Computed values

1. tetragonal yttrium lithium fluoride, neutral yttrium-site vacancy (V_Y), 24-atom cell: HSE06 (remark: doubtful: the cell, or its vacuum, may be too small for this result) theoretical widest DOS gap near the Fermi level EF 6.111 eV, theoretical E_LUMO − E_HOMO 3.079 eV; vs measured: undoped LiYF4 (scheelite, I41/a): band gap = 10.3 eV (single crystal)
2. MgYAu2 (P63/mmc), (10-10) surface, 8.0 Å film: HSE06 (remark: doubtful: it includes the strain energy of another functional's geometry) specific surface energy 1.41 J m-2
3. ordered Cd0.25Hg0.25Zn0.5Te0.5Se0.5 (Pm): Stillinger-Weber (force field) shear sound speed (polycrystalline) 1.945 km s⁻¹, Debye temperature from elastic constants 213.5 K
4. Mn3B2O6 (Pnnm), As substituting for O (site 2 of 2), 1 in 24: HSE06 (remark: not the ground state) theoretical widest DOS gap near the Fermi level EF 1.438 eV, theoretical E_LUMO − E_HOMO 1.142 eV, M_tot per cell 59 μB, largest single-site spin moment (m_max) 4.492 μB